At the harmonic transition-state theory on RPBE//rev-vdW-DF2 level, the reaction CH2CHCH2* + O* → CH2CCH2* + OH* on Ru(0001) shows a log10 of the forward rate constant in s⁻¹ at 200 °C, per site at unit coverages of -1.4, a log10 of the forward rate constant in s⁻¹ at 300 °C, per site at unit coverages of 1.2, a log10 of the forward rate constant in s⁻¹ at 400 °C, per site at unit coverages of 3.0 and a log10 of the backward rate constant in site⁻¹ s⁻¹ at 300 °C and unit coverages of 5.2. According to harmonic transition-state theory on r²SCAN+rVV10//rev-vdW-DF2, the reaction ring-C6* → chain-C6* on Rh(111) (chain-C6: a chain of bare carbon atoms, ring-C6: a ring of bare carbon atoms) (remark: the same calculation in rev-vdW-DF2 missed its lab check on barriers; the slab's lower magnetic state isn't used) has a log10 of the rate constant of the forward reaction in s⁻¹ at 200 °C of 1.8, a log10 of the rate constant of the forward reaction in s⁻¹ at 300 °C of 4.0, a log10 of the rate constant of the forward reaction in s⁻¹ at 400 °C of 5.5 and a log10 of the reverse rate constant in s⁻¹ at 300 °C of -2.1. At the harmonic transition-state theory on r²SCAN+rVV10//rev-vdW-DF2 level, the elementary step MoN(CO)$_{2}$* + * → MoN(CO)* + CO* on Mo(110) (remark: the same calculation in rev-vdW-DF2 missed its lab check on barriers) shows a log10 of the rate constant of the forward reaction in s⁻¹ at 200 °C of 9.2, a log10 of the rate constant of the forward reaction in s⁻¹ at 300 °C of 9.9, a log10 of the rate constant of the forward reaction in s⁻¹ at 400 °C of 10.3 and a log10 of the backward rate constant in site⁻¹ s⁻¹ at 300 °C and unit coverages of 11.5. At the harmonic transition-state theory on optB88-vdW//rev-vdW-DF2 level, HCN* → CH* + N* on Ir(111) precovered with 3.9 C/nm² (slab cell with a surface area of 1.03 nm²) (remark: the same calculation in rev-vdW-DF2 missed its lab check on clean surfaces' barriers; the barrier may be too high, as the path starts above the reactants' lowest state; the layer rearranges into a higher form than its reference, and a lower one may exist; the search may have missed a lower arrangement of the layer) shows a log10 of the rate constant of the forward reaction in s⁻¹ at 200 °C of -5.2, a log10 of the rate constant of the forward reaction in s⁻¹ at 300 °C of -2.3, a log10 of the rate constant of the forward reaction in s⁻¹ at 400 °C of -0.2, a log10 of the backward rate constant in site⁻¹ s⁻¹ at 300 °C and unit coverages of -2.0 and a log₁₀ of the reaction probability per gas-surface collision at 300 °C, without blocking by the layer of -9.6.